Calculations on an isolated Ru adatom on Cu(111) with 25% Pb in the top layer with r2SCAN+rVV10 (remark: functionals disagree on its spin; the added element's arrangement is assumed) yield a nearest-neighbour distance to Cu at the saddle point for the most facile hop of 2.31 Å, an adatom height at the transition state of the easiest hop, relative to the clean surface's outermost atom of 0.99 Å, a net Bader charge at the saddle point of the lowest-energy hopping path of -0.07 e and an absolute Hirshfeld spin moment of the adatom at the saddle point of the easiest hop of 1.96 μ_B.
With r2SCAN+rVV10, we obtain for a single Ru adatom on one layer of pseudomorphic Cu on Ir(111) (remark: the added element's arrangement is assumed) a nearest-neighbour distance to Cu at the saddle point for the most facile hop of 2.34 Å, an adatom height at the transition state of the easiest hop, relative to the clean surface's outermost atom of 1.14 Å, a net Bader charge at the saddle point of the lowest-energy hopping path of 0.07 e and an absolute Hirshfeld spin moment of the adatom at the saddle point of the easiest hop of 2.44 μ_B.
Calculations on a single Cu adatom on two layers of pseudomorphic Cu on Ru(0001) with r2SCAN+rVV10 (remark: the added element's arrangement is assumed) yield a d(ad–Cu), shortest, most stable site of 2.35 Å, a vertical adatom height in the most favourable adsorption site, referenced to the clean surface's outermost atom of 1.70 Å, an atoms-in-molecules (AIM) charge at the lowest-energy site of -0.04 e, a magnitude of the adatom's Hirshfeld magnetic moment (spin only) at the lowest-energy site of 0.00 μ_B and an E_hcp − E_fcc of 0.016 eV.